First-principles data

monoclinic HfO2 (space group P21/c), Si on Hf's site next to interstitial Cu, charge 0, spin 1/2, about C1 symmetry, nucleus: Cu with 5 O at 2.02 to 2.23 Å, 1 Si at 2.16 Å and 2 Hf at 2.71 to 2.81 Å, part of the defect and with the most spin | DD-PBE0 on HSE06 geometries (remark: not checked against measurements) | quadrupole coupling eQVzz/h of ⁶³Cu: -56.5 MHz
OZn, (Cu_Zn–S_O) defect complex, charge 0, spin 1/2, about Cs symmetry, nucleus: Cu with 3 O at 1.91 to 2.12 Å and 1 S at 2.22 Å, part of the defect and with the most spin | PBEsol on HSE06 geometries (remark: not checked against measurements) | quadrupole coupling eQVzz/h of ⁶³Cu: 80.5 MHz